Computed values

crystal	system	functional	remark	relative enthalpy at 298 K (vs. separated reactants) [kJ mol⁻¹]
encounter complex of IrH(PF₃)₃ and CH₃OH en route to the oxidative-addition product IrH₂(CH₃O)(PF₃)₃ in the gas phase	singlet	PBE0-D3(BJ)//ωB97X-D3(BJ)	not checked against measurements; strong spin-orbit coupling is left out	-34.2
entrance-channel complex of the gas-phase Ti(CH₃)Cl₃ + H₂O₂ → Ti(OOH)Cl₃ + CH₄ protolysis	singlet	r2SCAN-D4//ωB97X-D3(BJ)	not checked against measurements	-40.9
intermediate of the gas-phase ligand exchange Ti(N(CH3)2)3Cp + AlH3 → TiH(N(CH3)2)3 + AlH2Cp	singlet, with both the old and the new bonds	r2SCAN-D4//ωB97X-D3(BJ)	not checked against measurements	-32.4
product complex of the gas-phase protolysis Ru(dmpd)2 + HI → Ru(dmpd)I + Hdmpd	singlet; Hdmpd: 2,4-dimethyl-1,3-pentadiene, dmpd: 2,4-dimethylpentadienyl	PBE0-D3(BJ)//ωB97X-D3(BJ)	not checked against measurements	-100.6
product complex for the gas-phase ligand-exchange reaction Pt(CH₂CHCH₂)₂ + Si₂H₆ → PtH(CH₂CHCH₂) + CH₂CHCH₂SiH₂SiH₃	singlet	r2SCAN-D4//ωB97X-D3(BJ)	not checked against measurements	-94.7
product complex for the gas-phase ligand-exchange reaction SiBr₂(CH₃)₂ + Al(CH₃)₃ → SiBr(CH₃)₃ + Al(CH₃)₂Br	singlet	PBE0-D3(BJ)//ωB97X-D3(BJ)	not checked against measurements	-130.5
an intermediate of the gas-phase ligand exchange NbH3Cp2 + AlH3 → NbH4Cp + AlH2Cp	singlet, with both the old and the new bonds	PBE0-D3(BJ)//ωB97X-D3(BJ)	not checked against measurements	-5.3
the reactant complex of the gas-phase insertion MoCp2Cl2 + SiCl2 → Mo(SiCl3)Cp2Cl	singlet	r2SCAN-D4//ωB97X-D3(BJ)	not checked against measurements	-86.3
initial complex of TiH₃I with AlH₃ on the gas-phase ligand-exchange pathway to TiH₄ + AlH₂I	singlet	r2SCAN-D4//ωB97X-D3(BJ)	not checked against measurements	-196.4
initial complex of Zr(CH₃)₃Cl with Al(CH₃)₃ on the gas-phase ligand-exchange pathway to Zr(CH₃)₄ + Al(CH₃)₂Cl	singlet	r2SCAN-D4//ωB97X-D3(BJ)	not checked against measurements	-72.9
entrance-channel complex of the gas-phase AlF₃ + CH₃CH₂OH → Al(CH₃CH₂O)F₂ + HF protolysis	singlet	ωB97M-V//ωB97X-D3(BJ)	not checked against measurements	-147.7
initial complex of SiH₂ClCH₃ with BH₃ on the gas-phase ligand-exchange pathway to SiH₃Cl + BH₂CH₃	singlet	PW6B95-D3(BJ)//ωB97X-D3(BJ)	not checked against measurements	-67.7
initial complex of WH₂F₄ with AlH₃ on the gas-phase ligand-exchange pathway to WH₃F₃ + AlH₂F	singlet	r2SCAN-D4//ωB97X-D3(BJ)	not checked against measurements	-121.7
the product complex of the gas-phase protolysis Cu(P(CH3)3)(acac) + HI → Cu(P(CH3)3)I + Hacac	singlet; Hacac: acetylacetone (enol), acac: acetylacetonate	ωB97M-V//ωB97X-D3(BJ)	not checked against measurements	-114.3
entrance-channel complex of the gas-phase SnCl₂ + H₂O₂ → Sn(OOH)Cl + HCl protolysis	singlet	PBE0-D3(BJ)//ωB97X-D3(BJ)	not checked against measurements	-66.8
entrance-channel complex of the gas-phase TiBr₄ + CH₃SH → Ti(CH₃S)Br₃ + HBr protolysis	singlet	r2SCAN-D4//ωB97X-D3(BJ)	not checked against measurements	-29.8
reactant complex of the gas-phase ligand exchange Al(C2H5)2(CH3) + Al(CH3)3 → Al(C2H5)(CH3)2 + Al(C2H5)(CH3)2	singlet	ωB97M-V//ωB97X-D3(BJ)	not checked against measurements	-89.6
reactant complex of the gas-phase ligand exchange Ni(Me-amd)2 + AlH3 → NiH(Me-amd) + AlH2(Me-amd)	singlet; Me-amd: N,N'-dimethylacetamidinate	ωB97M-V//ωB97X-D3(BJ)	not checked against measurements; spin-contaminated	-142.0
the product complex of the gas-phase protolysis RhF6 + CH3C(O)OH → Rh(CH3C(O)O)F5 + HF	quartet	r2SCAN-D4//ωB97X-D3(BJ)	not checked against measurements	-61.1
reactant complex of the gas-phase abstraction Ru(EtCp)(dmpd) + F → Ru(cyclo[C(CH2CH2)CHCHCHCH])(dmpd) + HF	doublet; dmpd: 2,4-dimethylpentadienyl	r2SCAN-D4//ωB97X-D3(BJ)	not checked against measurements	-259.2
the reactant complex of the gas-phase protolysis RhF6 + CH3CH2OH → Rh(CH3CH2O)F5 + HF	quartet	PW6B95-D3(BJ)//ωB97X-D3(BJ)	not checked against measurements	-143.9
encounter complex Ta(N(CH₃)₂)5·H preceding the gas-phase abstraction that forms Ta(CH₃NCH₂)(N(CH₃)₂)4 + H₂	doublet	PW6B95-D3(BJ)//ωB97X-D3(BJ)	not checked against measurements	-56.3
entrance-channel complex of the gas-phase SiH₃N(CH₃)₂ + Br → SiH₃N(CH₂)(CH₃) + HBr abstraction	doublet	r2SCAN-D4//ωB97X-D3(BJ)	not checked against measurements	-79.7
the product complex of the gas-phase protolysis Nb(N(CH3)2)5 + HCl → Nb(N(CH3)2)4Cl + HN(CH3)2	singlet	PBE0-D3(BJ)//ωB97X-D3(BJ)	not checked against measurements	-139.7